Computed values

According to LDA, Ni2PtFe3 [Cmmm] has a mean density of states in a window of roughly ±0.2 eV centred on EF of 0.656 states/eV per atom, a DOS spin polarization near EF of -35.61 % and a maximum site-projected spin moment of 2.694 Bohr magnetons.
At the PBEsol level, V_Ag⁰ (next to 8 Ag and 4 In) in SnIn3Ag12 [Fmmm] (32-atom simulation cell, with respect to the elemental phases) shows a ΔEf of 0.71 eV.
According to PBEsol, InZnCsCl6 [P312] has a bulk modulus of 19 GPa.
At the HISS level, the (001) surface of PbS2 [Pnnm] (10.9 Å film) shows a CBM depth below vacuum of 3.72 eV.
According to vdW-DF3-opt1, As_Ge in NiPdGe [P4/nmm] (1 of 8 replaced) has a mean density of states in a window of roughly ±0.4 eV centred on EF of 0.316 states/eV per atom.
According to GAM, In_Sn (site 2 of 2) in Sn2CuSb3 [Cc] (1 of 12 replaced) has a mean density of states in a window of roughly ±0.4 eV centred on EF of 0.197 states/eV per atom.
According to WC, the (11-20) surface of HgCd2MgTe4 [R3m] (6.9 Å thick film) has an ionization potential (IP) of 5.29 eV.
At the LDA level, a (11-20) film of NaTiS2 (about 10 Å thick, with K for the outermost Na) shows a mean density of states in a window of roughly ±0.2 eV centred on EF of 0.420 states/eV per atom.
According to HSE06, V substituting for Ti (6-fold site) in Ti5PdSb2 [C2/c] (1 in 20) has a mean density of states in a window of roughly ±0.4 eV centred on EF of 0.772 states/eV per atom.
According to PBEsol, the (100) surface of SnNbTa [I4mm] (8.8 Å thick film) has a work function of 4.00 eV.
At the HSE12+SOC level, the (010) surface of PdCsBr3 [C2/m] (10.7 Å thick film) shows a computed Eg^dir of 3.313 eV.
According to HSE06, hcp Co [P63/mmc] (remark: doubtful: the cells may be in different spin or electronic states, so their differences needn't come from the stated change) has a mean density of states in a window of roughly ±0.2 eV centred on EF of 0.507 states/eV per atom, a DOS spin polarization near EF of -62.67 % and a maximum site-projected spin moment of 1.988 Bohr magnetons. In experiments on Co (P63/mmc), the ordered moment is 1.72 μB (for Co, 0 K, neutron diffraction).
At the HSE06 level, N_i⁰ in MgCa4 [Cc] (in the calcium-rich limit, using a cell of 30 atoms) (remark: doubtful: it includes the strain energy of another functional's geometry) shows a ΔEf of -1.81 eV.
According to LDA, PbGeSe3 [P2/m] has a mean density of states in a window of roughly ±0.4 eV centred on EF of 0.503 states/eV per atom.
According to HSE06, Ga2In2NAs3 [Pmm2] has a computed electronic band gap of 0.00 eV.
At the PET-OMAD-S (machine-learned potential) level, Pb4Ag [Ccce] shows an average volume per atom of 28.5 Å³/atom.
At the optB88-vdW level, Sr_Hf in Zn3Hf3N [Fd-3m] (1 of 12 replaced) (remark: doubtful: the average over energy may be far from the value at the Fermi level itself, and can even change the other way) shows a mean density of states in a window of roughly ±0.4 eV centred on EF of 0.570 states/eV per atom.
At the rev-vdW-DF2 level, Ac2GeI2 [C2/m] shows an average volume per atom of 40.8 Å³/atom.
According to r2SCAN, As_Al⁰ (site 1 of 3) in Al3Ga4P4As3 [Imm2] (28-atom simulation cell, with respect to the elemental phases) has a ΔEf of 3.08 eV.
At the r2SCAN level, F_O (site 5 of 5) in H2CuSeO5 [P-1] (1 of 20 replaced) shows a total magnetic moment per cell of 3 Bohr magnetons and a maximum site-projected spin moment of 0.737 Bohr magnetons.
According to HSE06, the (0001) surface of Fe3Ni [R-3m] (4.8 Å film) (remark: doubtful: it includes the strain energy of another functional's geometry) has an E_surf of 2.29 J/m2.
According to PBEsol, Cu_i⁰ in In6NPAs4 [Pm] (24-atom simulation cell, with respect to the elemental phases) has a ΔEf of 0.90 eV.
At the HSE06 level, Ru substituting for Co in Zr3Co2PtAl3 [P-62m] (1 in 6) shows a mean density of states in a window of roughly ±0.4 eV centred on EF of 0.346 states/eV per atom.
At the HSE03 level, the (100) surface of Bi3InTe4 [I4/mmm] (12.8 Å thick film) shows a computed electronic band gap of 0.00 eV.